formula & space group & system & functional & remark & result \\
\hline
monolayer H-terminated Si(111) (one H per top Si atom) after adsorbing 2.6 HF molecules per nm² & - & reaction HF(g) → HF(surface, split or whole), 1.15 nm² cell & r2SCAN+rVV10 & this method missed its lab check on metals; a rebuilt layer, which a real surface needn't reach & mean differential reaction energy over the range from zero to this coverage -1.14 eV; average ΔE of reaction over the coverage range from 1.7 per nm² to the present coverage -1.60 eV \\
interstitial F in a-InGaZnO₄ at a reduced density of 5.24 g/cm³ & - & Fermi level at the conduction band minimum, against ½F2 & HSE06 & a learned potential made the glass; not checked against measurements & standard deviation of the formation energy over sites, charge state -1 0.26 eV \\
amorphous indium gallium zinc oxide with an atomic ratio of In:Ga:Zn = 2:3:1 & - & In atom (bonded to 6 O at 2.12 to 2.43 Å), defect-free, quenched sample 1 & HSE06 on r2SCAN geometries & such values missed their lab check, which had only other elements; a learned potential made the glass & ¹¹⁵In quadrupolar coupling constant C_Q 110 MHz \\
SiH₄* + Cl* → SiH₃* + HCl* over Rh(111) at an Cl precoverage of 4.0 per nm² & - & 1.01 nm² cell & optB88-vdW//rev-vdW-DF2 & the same calculation in rev-vdW-DF2 missed its lab check on clean surfaces' barriers; an adsorbed state may be short-lived; the saddle has no imaginary mode on a rigid slab; a lower path, on which other bonds change too, may exist; DFT didn't follow the whole path & reverse E_a relative to isolated adsorbed products 0.71 eV \\
hydrogen interstitial defect in a-In-Ga-O, In/Ga = 3/1 & - & charge -1, as a hydroxyl whose O is bonded to Ga at 1.99 Å, In at 2.13 Å, with the next O 1.56 Å from H & r2SCAN & a learned potential made the glass; this method's wavenumbers just missed their lab check & O-H stretching mode frequency (harmonic) 3189 1/cm; O–H distance 0.987 Å; QTAIM charge of H 0.63 e \\
Ge & No. 227 & K interstitial at the (111) intrinsic stacking fault, charge +1 & r2SCAN (VASP) & not checked against measurements & minimum segregation energy over the fault sites (E_seg < 0 when bound) -1.280 eV \\
gas-phase reaction RhCl(CO)2 + H2 → RhH(CO)2 + HCl & - & - & r2SCAN-D4//PBE0-D3(BJ) & not checked against measurements; the saddle lies below the separated products; a lower saddle may have been missed; oxidative addition wasn't searched & single-step enthalpy barrier at 298 K from separated reactants 36.9 kJ/mol \\
nitrogen-on-oxygen substitutional defect in amorphous indium-gallium-zinc oxide (In:Ga:Zn molar ratio of 1:1:2) & - & at an O site originally bonded to Ga at 1.80 Å, Ga at 1.88 Å, Zn at 1.96 Å, Fermi level at the conduction band minimum, against ½N2 and ½O2 & HISS & a learned potential made the glass; not checked against measurements, and a related check on crystals missed; a single hole may be bound too weakly; one site in one model & defect formation energy, q = 0 4.45 eV \\
wurtzite AlN with Sc on 16.7% of the cation sites, with the dopants filling adjacent basal planes in turn & - & stress-free, Al40Sc8N48 cell & PBEsol & the same calculation in r2SCAN+rVV10 missed its lab check & ε_∞ perpendicular to c 5.06; out-of-plane optical dielectric constant (parallel to c) 5.17 \\
wurtzite-type AlN with strontium substituted on 25% and hafnium on 25% of the cation sites & - & stress-free, one quasi-random Al24Sr12Hf12N48 cell & r2SCAN+rVV10 & - & average Born effective charge of N perpendicular to the c axis -2.81 e; mean Z*_zz of N (z ∥ c) -2.91 e \\
gas-phase dissociative electron attachment e⁻ + Rh(EtCp)(CO) → Rh(EtCp)⁻ + CO & - & - & B2GP-PLYP-D3(BJ)//ωB97X-D3(BJ) & not checked against measurements; a ground state's spin is unsure & thermodynamic threshold (T = 0 K) 1.80 eV \\
C₂H₄* + O* → CH₂CH* + OH* on Ir(211) & - & - & RPBE//rev-vdW-DF2 & not checked against measurements & reaction energy for separately adsorbed reactants and products -0.07 eV \\
amorphous Ga-Zn oxide (Ga:Zn = 5:1) & - & O atom (neighbours Ga at 1.87 Å (which has 4 O), Ga at 1.91 Å (4 O), Ga at 2.07 Å (5 O); H at 2.00 Å; 2.0 Å from the defect) at interstitial H (charge 0; as H on metal; nearest metals Ga at 2.0 Å, Ga at 2.1 Å, Ga at 2.3 Å, Ga at 2.5 Å and Ga at 3.0 Å) & LAK on r2SCAN geometries & a learned potential made the glass; this form is never the stable one in HSE06 & s-orbital spin population in the atom's PAW sphere 0.008 electrons; p-projected spin density integrated over the atomic PAW sphere 0.156 electrons \\
layer of Nb adatoms on the Si-terminated (101̄2) surface of NbSi₂ & - & 1.53 nm² cell & RPBE//rev-vdW-DF2 & not checked against measurements; the surface itself rearranges; may be far too high, as forms that rebuild the surface were set aside & average formation energy per adsorbate with respect to solid Nb, 6.5 adsorbates/nm² 0.09 eV; average formation energy per adsorbate with respect to solid Nb, 7.8 adsorbates/nm² 0.11 eV \\
BuSH adsorbed on TiN(111), with a full layer of O in the places of the next N & - & coverage 1.08 per nm², intact & vdW-DF2 & the slab relaxes otherwise than in r2SCAN+rVV10; an idealized termination & minimum S-Ti distance between adsorbate S and surface Ti 2.58 Å \\
Al(pentane-2,4-dionato)I2 adsorbate on Al₃Sc(111) with mixed Al/Sc termination & - & acac: acetylacetonate & rev-vdW-DF2 & this method missed its lab check on binding energies & ΔG_ads (harmonic approximation, 200 °C, 10 Pa) -0.81 eV; ΔG_ads (harmonic approximation, 300 °C, 10 Pa) -0.50 eV; ΔG_ads (harmonic approximation, 400 °C, 10 Pa) -0.19 eV \\
metal-ferroelectric-metal stack of (001)-oriented P4mm BaTiO₃ and Al(001) electrodes at zero bias & - & 17 cation planes thick, ending in BaO, fcc Al strained to fit the film, abrupt single-domain model & PBEsol on r2SCAN+rVV10 geometries & the same calculation in HSE06 missed its lab check; an electrode reconstructed; sensitive to spin; carriers spilled into the film in r2SCAN+rVV10, so barriers and fields reflect a pinned band edge, not the interface; rough, as the potential in the film isn't linear & n-type SBH (polarization away from the interface) -0.41 eV; n-type SBH (polarization into the interface) -0.42 eV; hole injection barrier at the electrode from which the polarization points away 2.18 eV; p-type Schottky barrier with polarisation pointing towards the interface 2.20 eV \\
wurtzite GaN & - & Ru atom occupying a Ga lattice site, charge +1, no free-carrier scattering, 1e20 defects/cm³, 300 K, relaxation-time approximation & r2SCAN + T-matrix and Boltzmann transport & this method missed its lab check on dopants that give free carriers; the defect's scattering is probably a little low & frequency below which phonons carry 50% of the heat 2.2 THz; phonon MFP Λ at κ_cum/κ_L = 50% 760 nm \\
monoclinic ZrO2 & P21/c & N on O's site next to interstitial H, in its lowest form at each charge & HSE06 & not checked against measurements & algebraically smallest eigenvalue of P_ij, the elastic dipole tensor, in the 0 charge state (positive if the crystal expands) -0.7 eV; intermediate principal elastic dipole component, charge 0 (sign convention: positive = expansive) 2.3 eV; largest principal value of the elastic dipole tensor in charge state 0 (positive for lattice expansion) 6.7 eV \\
amorphous indium gallium zinc oxide with an atomic ratio of In:Ga:Zn = 4:2:3 & - & O atom (bonded to 3 In and 1 Zn; 3.06 Å from the defect) at an O vacancy holding one H (charge -1; as H on metal; the missing O was bonded to 2 In and 2 Ga; nearest metals In at 1.5 Å, Zn at 1.7 Å, In at 2.3 Å, Ga at 2.8 Å and Ga at 3.7 Å) & LAK on r2SCAN geometries & such values missed their lab check; a learned potential made the glass; metals trap two of the electrons, and in HSE06 such forms are almost never as stable as charge +1 & electric quadrupole coupling constant C_Q of the O-17 nucleus 1.86 MHz \\
gaseous TaHCl2 & - & name: dichlorohydridotantalum & ωB97M-V//ωB97X-D3(BJ) & - & E(cation, optimized) − E(cation, neutral geometry) -0.29 eV \\
SiGe (F-43m) with In on 3.12% of the Si sites (7.3×10²⁰ cm⁻³) & - & ordered alloy, periodic array of neutral dopants, at the undoped r2SCAN lattice, no spin-orbit coupling & r2SCAN & not checked against measurements & number of free holes per dopant atom 1 \\
clean W(110) surface after uptake of 3.5 F atoms/nm² & - & 0.85 nm² cell & r2SCAN+rVV10 & - & Q_Bader (mean, before modification) of surface W that ends up bonded to 1 added F -0.07 e; mean net atomic charge (Bader) after modification, surface W with 1 added F neighbours 0.25 e; initial mean bond distance to back-bonded W neighbors, intact bonds, for surface W that takes up 1 added F 2.717 Å; avg. W-W back bond length, modified surface, intact bonds, surface W with 1 added F 2.740 Å \\
near-interfacial V_O (N added) in HfO₂/Si(001) & - & 0.3 Å into the amorphous HfO2 from interface 1, the upper (001) face of Si against HfO2 & HISS & one site in one model; includes a wider rearrangement of the stack; the same calculation in HSE06 missed its lab check & trap energy E_T − E_V for the +1/-1 transition, referenced to the Si valence band 0.83 eV \\
hcp Ru(0001) under a monolayer of hexagonal BN & - & 101 Å² surface cell & PBEsol + Boltzmann transport & the same calculation in r2SCAN missed its lab check & diffuse scattering fraction 1 - p (0 for specular scattering) 0.037; resistivity size-effect coefficient per surface, Δρ × t, thick-film limit 0.27 μΩ cm nm \\
an isolated pair of neutral Nb and Os atoms & - & lowest electronic state found, relative to the separate atoms & scalar-relativistic LDA & not checked against measurements; lacks spin-orbit coupling, which matters here & potential energy of interaction with the atoms 1.1 Å apart 128.4 eV; potential energy of interaction with the atoms 1.2 Å apart 73.99 eV; potential energy of interaction with the atoms 1.3 Å apart 40.47 eV; potential energy of interaction with the atoms 1.4 Å apart 19.82 eV; potential energy of interaction with the atoms 1.5 Å apart 7.236 eV; potential energy of interaction with the atoms 1.6 Å apart -0.254 eV \\
clean Si₀.₅Ge₀.₅(001)-(2×1) at the in-plane lattice constant of Si (−2.0% strain) & - & reaction AsH3(g) → AsH2* + H* (dissociative adsorption) at the two atoms of one dimer (bare Ge and bare Ge), 2.36 nm² cell & r2SCAN+rVV10 & not checked against measurements; one random arrangement of the alloy & pre-reaction adsorption energy, negative when bound -0.86 eV; reaction energy from separated reactants to product -1.75 eV \\
gaseous V(NEtMe)⁻ & - & quartet, anion of: (ethylmethylamido)vanadium & ωB97X-D3(BJ) & - & zero-point energy E_ZP 2.964 eV \\
TiAl₃ & No. 139 & freestanding (112) thin film (t = 1.14 nm), D022 structure, 5 atomic layers & r2SCAN & not checked against measurements; magnetic here, unlike the bulk, perhaps spuriously & excess energy with respect to bulk at 0 K 0.278 eV atom⁻¹; excess energy per unit nominal surface area at 0 K 1.63 J m-2 \\
the reaction SiH4* → SiH3* + H* on Ni-terminated δ-Ni2Si(100) (axes b < a < c) precovered with 1.9 (EtCp) per nm² & - & 1.57 nm² cell & rev-vdW-DF2 & not checked against measurements; it may split as it lands & reaction energy for separately adsorbed reactants and products 0.16 eV \\
beta-Si3N4 & P63/m & C on N's site next to interstitial O, in its lowest form at each charge & HSE06 & the supercell may bias an open shell's anisotropy; not checked against measurements & biaxial strain coefficient of the formation energy, (001) plane, tensile strain positive, charge state q = 0 -136 meV/%; strain sensitivity of the defect formation energy under [100] uniaxial tensile stress, signed minimum over orientations (q = 0) -77 meV/%; rate of change of the formation energy with uniaxial-stress tensile strain along [100], q = 0, highest value over orientations 1 meV/% \\
epsilon-Cu3Sn & Pmmn & r2SCAN structure, axes a < c < b & r2SCAN & - & (ρ₀λ)_a, constant mean free path 9.49 ×10⁻¹⁶ Ω m²; (ρ₀λ)_b, constant mean free path 9.43 ×10⁻¹⁶ Ω m²; product of bulk resistivity and electron mean free path for current along c, with constant mean free path 10.3 ×10⁻¹⁶ Ω m²; constant-mean-free-path ρλ (harmonic mean over the three principal axes) 9.72 ×10⁻¹⁶ Ω m² \\